Computed values

trigonal SiO2 (P3_121, No. 152), α-quartz structure, in biaxial tension in (0001), equal strains in the plane, free along its normal; r²SCAN; perpendicular strain ε⊥ at an in-plane biaxial strain of 26%: -31.7 %; perpendicular strain ε⊥ at an in-plane biaxial strain of 28%: -34.1 %; perpendicular strain ε⊥ at an in-plane biaxial strain of 30%: -35.9 %; perpendicular strain ε⊥ at an in-plane biaxial strain of 32%: -37.4 %
CH3NH2 on the mixed nickel/silicon-terminated NiSi (111) surface; optB88-vdW//rev-vdW-DF2 (remark: the same calculation in rev-vdW-DF2 missed its lab check on binding energies); Gibbs adsorption energy within the harmonic approximation at 200 °C and 10 Pa: -0.17 eV; Gibbs adsorption energy within the harmonic approximation at 300 °C and 10 Pa: 0.07 eV; Gibbs adsorption energy within the harmonic approximation at 400 °C and 10 Pa: 0.32 eV
antipolar orthorhombic (Pbca) ZrO2 with La on 12.5% of the cation sites and compensating vacancies on 3.12% of the O sites, with the dopants filling adjacent cation planes in turn, normal to the polar phase's b axis, stress-free, Zr28La4O62 cell; LDA (remark: not checked against measurements); minimum pseudocubic lattice parameter: 5.075 angstrom; pseudocubic lattice parameter bpc, with apc ≤ bpc ≤ cpc: 5.109 angstrom; longest pseudocubic lattice parameter: 5.238 angstrom
a-InGaO (In:Ga = 1:1), O atom (neighbours Ga at 1.82 Å (which has 4 O), Ga at 1.90 Å (3 O), In at 2.14 Å (4 O); 2.92 Å from the defect) at an O vacancy (charge +1; the missing O was bonded to 3 Ga; nearest metals Ga at 1.9 Å, Ga at 2.1 Å, Ga at 2.3 Å, Ga at 3.3 Å and In at 3.4 Å); HSE06 on r2SCAN geometries (remark: not checked against measurements; a learned potential made the glass; the structure isn't a minimum in HSE06; it may ionize in a larger cell; this form is never the stable one in HSE06); ¹⁷O isotropic hfcc: -72.2 MHz; principal ¹⁷O HFCC (smallest in magnitude): -64.1 MHz; ¹⁷O HFC tensor principal value of intermediate magnitude: -64.5 MHz; principal value of A(¹⁷O) with the largest magnitude: -88.0 MHz